Ta2CN (P3m1)
functional: r2SCAN meta-GGA
average DOS within approximately ±0.2 eV of the Fermi level: 0.550 states/eV per atom
⟨v_F⟩: 3.799 10⁵ m/s

tungsten manganese germanide (WMn2Ge) (P4/mmm)
functional: HSE06 hybrid DFT
average DOS within approximately ±0.2 eV of the Fermi level: 0.144 states/eV per atom

GdC2 (C2/m)
functional: HSE06 hybrid DFT
average DOS within approximately ±0.2 eV of the Fermi level: 0.064 states/eV per atom
spin polarisation of the electronic states near the Fermi level: 25.97 %
VRH shear modulus G: 53.15 GPa
VRH Young's modulus: 137.9 GPa
max. atomic spin moment m_s: 6.986 μ_B
VRH Poisson's ratio: 0.297

Zr6SiSb2 (P-62m)
functional: HSE06 hybrid DFT
average DOS within approximately ±0.2 eV of the Fermi level: 0.271 states/eV per atom

Ag2CoNiAl4 (P4mm)
functional: LAK
average DOS within approximately ±0.2 eV of the Fermi level: 0.273 states/eV per atom
spin polarisation of the electronic states near the Fermi level: 1.10 %
max. atomic spin moment m_s: 0.978 μ_B

titanium vanadium platinum selenide (TiVPtSe6) (Cm)
functional: vdW-DF-cx
average DOS within approximately ±0.2 eV of the Fermi level: 0.339 states/eV per atom
spin polarisation of the electronic states near the Fermi level: 77.11 %
max. atomic spin moment m_s: 1.236 μ_B

calcium copper silicide (CaCu2Si2) (I4/mmm), pressurized to 16 GPa
functional: GGA-PBEsol
average DOS within approximately ±0.2 eV of the Fermi level: 0.284 states/eV per atom

Na2Hg2CaBi2 intermetallic (R-3m)
functional: vdW-DF-C09
average DOS within approximately ±0.2 eV of the Fermi level: 0.326 states/eV per atom
c11: 43.75 GPa
c12: 48.76 GPa
c13: 17.97 GPa
c33: 44.35 GPa
c44: 10.72 GPa